Crystal, Space group, System, Method, Remark, Result
CuRu2, "P6_3/mmc, no. 194", -, r2SCAN, -, phonon-induced electrical resistivity parallel to the basal plane at 300 K 20.09 μΩ cm; phonon-limited resistivity along the c axis at 300 K 28.42 μΩ cm; dimensionless electron–phonon coupling λel-ph 0.845; electron MFP at 300 K 3.059 nm
Ca5As5P3, Cm, -, PBEsol, -, directionally averaged hole effective mass (harmonic mean) 0.506 m_0; Voigt–Reuss–Hill shear modulus 34.71 GPa; modulus of elasticity (Hill average) 84.73 GPa; frequency of the highest optical mode at Γ in the computed cell 451.3 cm⁻¹; formation energy referenced to the C2/m phases of Ca5P8 and Ca5As8 -15.78 meV/atom; ν (Hill average) 0.221
Ga3Al2NSb4, R3m, -, PBEsol, without LO-TO splitting, ω_max(Γ) 580 cm⁻¹
PtNi2Co3, P4/mmm, -, HSE06, doubtful: it relaxed to a cell whose proportions differ from the given one's by over 8%, calculated bandgap 0.00 eV
F6NNiO2, "Cmmm, no. 65", under 1.5 GPa, r2SCAN+D3(BJ), -, density of states within about 0.2 eV of the Fermi energy 0.554 states/eV per atom; spin polarization near EF -96.40 %; largest local magnetic moment (spin contribution) 0.352 μB
Ra2LaMoO6, Fm-3m, -, PET-MAD-S 1.6 (machine-learned potential), -, mean atomic volume 16.4 Å^3/atom
Ge2HfPd2, "I4/mmm, no. 139", -, PBEsol, -, frequency of the lowest Γ-point optical mode (negative values denote imaginary frequencies) 56.73 cm⁻¹
Br2Cl4K2Mn, "I4/mmm, no. 139", under biaxial strain of -1.2% in the (001) plane, r2SCAN+rVV10, -, net spin moment 0.33 Bohr magnetons per atom
TaIrGe, F-43m, on the lattice of TaIrSi, AK13, -, calculated Eg (direct) 1.807 eV
Rh5Ta3, "Amm2, no. 38", -, r2SCAN, -, formation energy per atom -0.52 eV per atom
CaGe2Se4Sr, "P2/m, no. 10", under biaxial strain of -2.4% in the (001) plane, DD-r2SCANH, -, calculated bandgap 2.22 eV
Sn2SiGeO8, I-4m2, -, r2SCAN, -, unit-cell parameter a 6.518 Å; c-axis length 6.210 Å; crystallographic density Dx 5.869 g/cc; mean nearest-neighbour distance 1.751 Å
wolframite-type gallium tantalate, -, under uniaxial strain of -0.5% in the [100] direction, HSE06, -, calculated Eg (direct) 5.389 eV
AsPdSb, "Pmn2_1, no. 31", under biaxial strain of +1.6% in the (001) plane, HISS, -, mean atomic volume 21.2 Å^3/atom
CoNi3Mn2, P3m1, -, PBEsol, -, "elastic constant C13 127.9 GPa; elastic constant C33 485.7 GPa; elastic constant C44 107.5 GPa; largest local magnetic moment (spin contribution) 1.654 μB; ν (Hill average) 0.286; speed of sound (longitudinal, polycrystalline) 6.773 km s⁻¹"
NbNi2Sn, Fm-3m, -, HSE06, -, frequency of the lowest Γ-point optical mode (negative values denote imaginary frequencies) 134.9 cm⁻¹
Ca2GeS4Sn, "P2/m, no. 10", -, HSE06, -, mean atomic volume 23.1 Å^3/atom
Ta4NiCo, I422, "+1.5% uniaxial strain along [001], other dimensions held", EAM (force field), without LO-TO splitting, ω_max(Γ) 288 cm⁻¹
LiRuBi2O6, R3, -, PBEsol, not the ground state, net spin moment 0.27 Bohr magnetons per atom
HfSe2, P63mc, -, r2SCAN+rVV10, -, frequency of the lowest Γ-point optical mode (negative values denote imaginary frequencies) 16.82 cm⁻¹
GeHfTi, "I4/mmm, no. 139", -, HSE06, -, calculated bandgap 0.00 eV
Cu6NiRh, "P4/mmm, no. 123", -, GAM, -, mean atomic volume 12.6 Å^3/atom
PbS8Sn3, "R-3, no. 148", -, HSE06, -, formation energy per atom -0.19 eV per atom
C7PbSi6, "I-4m2, no. 119", -, PET-OMAD-S (machine-learned potential), -, compression modulus 193 GPa